Calculated properties

According to LDA, the (11$\bar{2}$0) surface of SrHfP$_{2}$ (R3m) (film thickness 9.6 Å) has a N(E) within ~0.2 eV of E$_{F}$ of 0.231 states/eV per atom.

At the PBEsol level, Fe substituting for Co (site 2 of 3) in VCo7 (P-6m2) (1 in 21) (remark: doubtful) shows a N(E) within ~0.4 eV of E$_{F}$ of 1.124 states/eV per atom, a spin polarization near the Fermi level of -22.65 %, a net μ$_{spin}$ per cell of 23.23 μ_B and a maximum site-projected spin moment of 2.054 μ_B.

At the r2SCAN level, the (100) surface of KTlS (P2$_{1}$/m) (film thickness 22.2 Å) shows a γ$_{surf}$ of 0.2 J/m2.

According to PBEsol, a neutral Cu monovacancy in SrLaCuSe$_{3}$ (P$\bar{1}$) (36-atom supercell, referenced to the pure elements) (remark: doubtful: it relaxed to a cell whose proportions differ from the given one's by over 8%) has a ΔE$_{f}$ of 0.8 eV.

At the HSE06 level, a substitutional Al impurity at the Pt site in BaPt (P6$_{3}$/mmc) (6.25% Al-doped) (remark: doubtful: the k-mesh, or the interpolation on it, may be too coarse) shows a net μ$_{spin}$ per cell of 0.000 μ_B and a maximum site-projected spin moment of 0.000 μ_B.

According to SevenNet-l3i5 (machine-learned potential), Hf2Ti2Ni4SiGe3 (Cm) has a polycrystalline shear wave velocity of 2.337 km/s and a Debye temperature from elastic constants of 312.9 K.

At the r2SCAN level, NbW$_{3}$Mo$_{2}$C$_{3}$ (P3m1) shows a N(E) within ~0.4 eV of E$_{F}$ of 0.420 states/eV per atom.

According to PBEsol, a substitutional Se impurity at the S site (site 3 of 3) in Sc$_{6}$GeS$_{5}$ (C2/m) (substitution level 1/20) has a N(E) within ~0.4 eV of E$_{F}$ of 0.438 states/eV per atom.

According to HSE06, a substitutional Ag impurity at the Mg site in MgSc$_{2}$SnO$_{6}$ (R3) (substitution level 1/4) (remark: doubtful: it includes the strain energy of another functional's geometry) has an energy of substitution of 6.9 eV.

According to PBEsol, Sn substituting for In in InGaS3 (P61) (1 in 6) (remark: doubtful) has an energy of substitution of 1.1 eV.

According to PBEsol, a neutral Pt monovacancy (next to 11 Pt and 1 Sb) in Pt$_{8}$Sb (I4/mmm) (calculated in a cell of 27 atoms) has a N(E) within ~0.4 eV of E$_{F}$ of 0.980 states/eV per atom.

At the r2SCAN+SOC level, a neutral interstitial H atom in Sc$_{5}$Sn$_{3}$ (P6$_{3}$/mcm) (32-atom supercell, Sn-rich conditions) shows a ΔE$_{f}$ of -0.8 eV.

At the r2SCAN level, CsK$_{3}$NiO$_{4}$ (Cm) shows a net magnetic moment μ of 0.2 μB per atom.

According to GAM, a substitutional Se impurity at the S site (site 3 of 3) in platinum sesquisulfide (C2/m) (substitution level 1/18) (remark: doubtful: it includes the strain energy of another functional's geometry) has an energy of substitution of 0.0 eV.

According to r2SCAN+rVV10, a two-dimensional structure of GaAl$_{3}$N$_{3}$Sb (P3m1) (2-layer stack) (remark: doubtful: the differences between the cells may be largely numerical noise or rounding) has an electron work function of 4.7 eV.

At the r2SCAN+rVV10 level, Fe13CoIr2 (P4/mmm) shows a ΔE$_{f}$ of -0.1 eV atom⁻¹.

At the HSE06 level, the (010) surface of ordered Cd$_{0.75}$Zn$_{0.25}$S$_{0.75}$Se$_{0.25}$ (Cm) (film thickness 4.1 Å) shows an ionization energy of 6.7 eV.

According to r2SCAN, a neutral interstitial H atom in Cs$_{2}$CuMnCl$_{6}$ (I4/mmm) (calculated in a cell of 30 atoms) has a largest displacement magnitude among host-lattice atoms of 0.536 Å.

At the r2SCAN+SOC level, the (100) surface of LaAuAgGe2 (I-4m2) (6.5 Å film) shows an electron work function of 4.0 eV.

At the r2SCAN level, Li$_{6}$AsBi (Amm2) shows an average volume per atom of 18 A^3/atom.

At the PBEsol level, Mn$_{8}$Si (I4/mmm) shows an average volume per atom of 10 A^3/atom.

At the HSEsol level, the (0001) surface of Mg$_{4}$Cu$_{2}$Zn (R$\bar{3}$m) (film thickness 21.1 Å) shows a N(E) within ~0.2 eV of E$_{F}$ of 0.290 states/eV per atom.

According to BEEF-vdW, ThCr2Si2-type TbFe2Ge2 has a N(E) within ~0.2 eV of E$_{F}$ of 1.950 states/eV per atom, a spin polarization near the Fermi level of -75.55 % and a maximum site-projected spin moment of 5.682 μ_B.

At the SevenNet-0 (machine-learned potential) level, a neutral interstitial B atom in ScCu$_{2}$Zn$_{10}$ (P$\bar{1}$) (26-atom supercell, referenced to the pure elements) shows a ΔE$_{f}$ of 1.6 eV.